DFT results

We ran transition-state theory on HSE06-D3(BJ)//r²SCAN+rVV10 on the reaction O-BCl2* + H2O2 → O-BCl(OOH)* + HCl (co-reactant's ligand exchange; following O-H* + BCl3 → O-BCl2* + HCl; the grafted B is bonded to one O of the surface) on SiO2(101) (α-cristobalite, 4.9 single silanols/nm²) (computational cell spanning 1.63 nm^2) (remark: r2SCAN+rVV10 missed its lab check on barriers; the products lie above the transition state) and found that its decadic logarithm of the rate of passage over the barrier (s⁻¹ per empty site) starting from gas at 1 Torr and 200 °C is 4.2, its decadic logarithm of the rate of passage over the barrier (s⁻¹ per empty site) starting from gas at 1 Torr and 300 °C is 3.4, its decadic logarithm of the rate of passage over the barrier (s⁻¹ per empty site) starting from gas at 1 Torr and 400 °C is 2.9, its log10 surface reaction rate constant (s⁻¹, from the adsorbed state, 100 °C) is 8.6, its log10 surface reaction rate constant (s⁻¹, from the adsorbed state, 200 °C) is 9.4 and its log10 surface reaction rate constant (s⁻¹, from the adsorbed state, 300 °C) is 9.9.

We ran transition-state theory on HSE06-D3(BJ)//r²SCAN+rVV10 with a ωB97M-V cluster correction on the etch step (*N)SiF3 + Cl2(g) → *NCl + SiClF3(g) (Cl2 breaking the last Si-N back bond; once the site has reacted with 2 HF; the site also has a dative bond) on β-Si3N4(0001) slab capped with 6.0 NH2/nm² and 6.0 NH/nm² (lateral cell size: 1.50 nm²) (remark: r2SCAN+rVV10 missed its lab check on barriers; a higher saddle may lie on the way; a lower path may exist; other bonds change too; the reference surface relaxed to a lower form) and found that its log base 10 of the number of barrier crossings per second per open site from the gas at 25 °C and 1 Torr is -21.8, its log base 10 of the number of barrier crossings per second per open site from the gas at 250 °C and 1 Torr is -11.5, its log base 10 of the number of barrier crossings per second per open site from the gas at 600 °C and 1 Torr is -5.9, its log10 of the elementary-step rate constant in s⁻¹ from the adsorbed state at T = 25 °C is -17.6, its log10 of the elementary-step rate constant in s⁻¹ from the adsorbed state at T = 250 °C is -5.0 and its log10 of the elementary-step rate constant in s⁻¹ from the adsorbed state at T = 600 °C is 1.7.